- nickel(II) telluride [Cmcm]: PBEsol near-Fermi-level density of states (DOS, window half-width ≈ 0.2 eV) 0.546 states/eV per atom, avg. Fermi velocity vF 4.807 10⁵ m/s, intraband plasma frequency ωp (isotropic average) 4.739 eV, directionally averaged resistivity–mean free path product 12.94 10⁻¹⁶ Ω m²
- NbWSSe₃ [P3m1], P = 4 GPa: r2SCAN+rVV10 near-Fermi-level density of states (DOS, window half-width ≈ 0.2 eV) 0.442 states/eV per atom